Calculated properties

Y2MgCu3Ga4 in P-4m2
functional: r2SCAN
electrons per atom (filled shells, Ga 4p): 2.7
band centre from the Fermi level (filled shells, Ga 4p): -2.60 eV

Mg3CuAu2 in No. 65
functional: r2SCAN
electrons per atom (filled shells, Cu 3d): 9.9
band centre from the Fermi level (filled shells, Cu 3d): -3.00 eV
electrons per atom (filled shells, Au 5d): 9.8
band centre from the Fermi level (filled shells, Au 5d): -5.19 eV

C12H12CoN10O2 in No. 14
functional: r²SCAN+rVV10
electrons per atom (filled shells, Co 3d): 7.2
band centre from the valence band top (filled shells, Co 3d): -1.72 eV
electrons per atom (filled shells, C 2p): 2.5
band centre from the valence band top (filled shells, C 2p): -5.65 eV
electrons per atom (filled shells, O 2p): 5.1
band centre from the valence band top (filled shells, O 2p): -5.17 eV

Ag3BS4 in No. 31
functional: r2SCAN
electrons per atom (filled shells, Ag 4d): 9.7
band centre from the Fermi level (filled shells, Ag 4d): -3.78 eV
electrons per atom (filled shells, B 2p): 2.3
electrons per atom (filled shells, S 3p): 4.6
band centre from the Fermi level (filled shells, S 3p): -3.16 eV

Ba2H2O in Ibam
functional: r²SCAN+rVV10
electrons per atom (filled shells, Ba 5p): 6.0
band centre from the valence band top (filled shells, Ba 5p): -11.06 eV
electrons per atom (filled shells, O 2p): 5.5
band centre from the valence band top (filled shells, O 2p): -0.87 eV
electrons per atom (filled shells, H 1s): 1.7
band centre from the valence band top (filled shells, H 1s): -0.77 eV

Mg3IrSi3 in No. 12
functional: r2SCAN
electrons per atom (filled shells, Ir 5d): 8.4
band centre from the Fermi level (filled shells, Ir 5d): -3.49 eV
electrons per atom (filled shells, Si 3p): 3.5
band centre from the Fermi level (filled shells, Si 3p): -3.81 eV

Sr3Ag8 in No. 71
functional: r2SCAN
electrons per atom (filled shells, Ag 4d): 9.9
band centre from the Fermi level (filled shells, Ag 4d): -4.84 eV

Cs2NiWS4 in No. 70
functional: r²SCAN+rVV10
electrons per atom (filled shells, Cs 5p): 6.0
band centre from the valence band top (filled shells, Cs 5p): -8.93 eV
electrons per atom (filled shells, Ni 3d): 8.8
band centre from the valence band top (filled shells, Ni 3d): -1.31 eV
electrons per atom (filled shells, W 5d): 4.8
electrons per atom (filled shells, S 3p): 4.7

Mn2Pd3CuIn2 in No. 160
functional: r2SCAN
electrons per atom (filled shells, In 5s): 1.2
band centre from the Fermi level (filled shells, In 5s): -6.48 eV
electrons per atom (filled shells, In 5p): 2.6
band centre from the Fermi level (filled shells, In 5p): -3.37 eV

Tutton salt Tl2Mg(SeO4)2·6H2O
functional: r2SCAN
electrons per atom (filled shells, Se 4p): 1.4
band centre from the valence band top (filled shells, Se 4p): -5.24 eV
electrons per atom (filled shells, O 2p): 5.0
band centre from the valence band top (filled shells, O 2p): -2.88 eV

Sr2FeSbO6 in No. 2
functional: r²SCAN+U
electrons per atom (filled shells, Fe 3d): 5.6
band centre from the valence band top (filled shells, Fe 3d): -5.75 eV
electrons per atom (filled shells, Sb 5s): 0.6
band centre from the valence band top (filled shells, Sb 5s): -8.28 eV
electrons per atom (filled shells, Sb 5p): 1.0
band centre from the valence band top (filled shells, Sb 5p): -4.79 eV

C16H11OCl in No. 1
functional: r²SCAN+rVV10
electrons per atom (filled shells, Cl 3p): 5.1
band centre from the valence band top (filled shells, Cl 3p): -3.55 eV